Calculated properties

compound, symmetry, system, method, result
NbNiSe5, "Cmcm, orthorhombic", -, r2SCAN+rVV10, field gradient Vzz (Ni) -0.78 ×10²¹ V/m²; field gradient's asymmetry (Ni) 0.89; quadrupole coupling size (Ni) 3.04 MHz; highest NQR line (Ni) 1.70 MHz; field gradient Vzz (Nb) -2.55 ×10²¹ V/m²; field gradient's asymmetry (Nb) 0.32
Zr4Zn3, P6/mmm, -, r2SCAN, mean Bader basin volume (Zr) 18.9 Å³; mean Bader basin volume (Zn) 18.7 Å³
Ca2LiSi3, "Pnnm, orthorhombic", -, r2SCAN, elastic constant (C11) 122 GPa; elastic constant (C12) 27.1 GPa; elastic constant (C13) 26.1 GPa; elastic constant (C22) 104 GPa; elastic constant (C23) 19.6 GPa; elastic constant (C33) 101 GPa
Cl6Hg3Se2Zr, "P-3m1, trigonal", -, HSE06, calculated least direct gap 4.07 eV; calculated band gap with spin-orbit coupling 3.87 eV; calculated least direct gap with spin-orbit coupling 4.04 eV
Au2GaLaMg, "I-4m2, tetragonal", -, r2SCAN, states at Fermi level with spin-orbit coupling 0.57 per eV per atom
HgMnSe2, "R-3m, rhombohedral", -, r2SCAN+rVV10, interband ε2 (0.5 eV) 9.4; interband ε2 (0.75 eV) 21; interband ε2 (1 eV) 24; interband ε2 (1.25 eV) 24; interband ε2 (1.5 eV) 18; interband ε2 (2 eV) 14
C14H10O2, "P-1, triclinic", -, r2SCAN+rVV10, mean Bader basin volume (C) 10.0 Å³; mean Bader basin volume (H) 6.5 Å³; mean Bader basin volume (O) 16.1 Å³
BBaGe2Ru2, "P4/mmm, tetragonal", Ru-99 Mossbauer data, r2SCAN, isomer shift against Ru metal (Ru) -0.36 mm/s; quadrupole coupling (Ru) -0.29 mm/s; field gradient Vzz (Ru) -3.75 ×10²¹ V/m²; field gradient's asymmetry (Ru) 0.87
C22H22CuN8O4, "P-1, triclinic", -, r2SCAN+rVV10, "electrons per atom (filled shells, Cu 3d) 9.3; band centre from the valence band top (filled shells, Cu 3d) -2.70 eV; electrons per atom (filled shells, C 2p) 2.6; band centre from the valence band top (filled shells, C 2p) -5.87 eV; electrons per atom (filled shells, O 2p) 4.0; band centre from the valence band top (filled shells, O 2p) -5.84 eV"
AsBr2Cd3I, "Pm, monoclinic", -, r2SCAN+rVV10, mean Bader charge (Cd) 0.76 e; mean Bader charge (As) -0.67 e; mean Bader charge (I) -0.39 e; mean Bader charge (Br) -0.60 e
Ca2Ga3Pt4Zn, "P-4m2, tetragonal", -, r2SCAN, volume 18.5 Å³ per atom
IrLa6Ru2, "C2/m, monoclinic", -, r2SCAN, net magnetic moment 0.05 μB per atom
CuO8S2Zn, "P21/c, monoclinic", -, r2SCAN, bulk modulus 71 GPa
lithium bitartrate, "P21, monoclinic", -, HSE06, calculated band gap 6.32 eV
CsCl-type CoHf, -, -, r2SCAN, elastic constant (C11) 270 GPa; elastic constant (C12) 92.3 GPa; elastic constant (C44) 83.3 GPa
F6HgRbRh, "P312, trigonal", -, r2SCAN, formation energy -2.05 eV per atom
FMn2O3, "Amm2, orthorhombic", -, r2SCAN+U, "electrons per atom (filled shells, Mn 3d) 4.8; band centre from the valence band top (filled shells, Mn 3d) -4.28 eV; electrons per atom (filled shells, O 2p) 5.0; band centre from the valence band top (filled shells, O 2p) -3.60 eV; electrons per atom (filled shells, F 2p) 5.6; band centre from the valence band top (filled shells, F 2p) -5.51 eV"
MgSe14Si2Y6, "P3, trigonal", -, r2SCAN, distance to the next valence band 0.00 eV
La3CoO7, Cmcm, -, HSE06, calculated band gap 0.23 eV
Mg2MoPd9, "P4/mmm, tetragonal", -, r2SCAN, plasma frequency 3.29 eV; rms Fermi velocity 3.12 ×10⁵ m/s; resistivity times mean free path 18.0 ×10⁻¹⁶ Ω m²; lowest plasma frequency 2.10 eV; highest plasma frequency 3.75 eV; resistivity times mean free path along best axis 15.1 ×10⁻¹⁶ Ω m²
ClHSZr, "R3m, rhombohedral", -, r2SCAN+rVV10, electron mass (in the ab plane) 1.9 m_e; electron mass (along c) 0.96 m_e
BaO3V, "P1, triclinic", -, r2SCAN+U, gap slope with pressure -61.7 meV/GPa; calculated gap slope with log volume 7.45 eV; calculated least direct gap slope with log volume 6.86 eV; log moment slope with log volume 0.28; hydrostatic bulk modulus 121 GPa
Au2LaSr, "Amm2, orthorhombic", -, r2SCAN, states at the Fermi level per eV per atom of its element (Sr 4d) 0.54; states at the Fermi level per eV per atom of its element (La 5d) 1.14; states at the Fermi level per eV per atom of its element (La 4f) 0.13; states at the Fermi level per eV per atom of its element (Au 5d) 0.041
TaNbMn4, P-3m1, -, r2SCAN, largest spin moment within a sphere 2.88 μB